Computed values

ilmenite-type ZnGeO3, start: r²SCAN, carriers: electrons
functional: G0W0 from r2SCAN, with spin-orbit coupling where it matters, at 300 K
density-of-states mass of the electrons by G0W0: 0.26 mₑ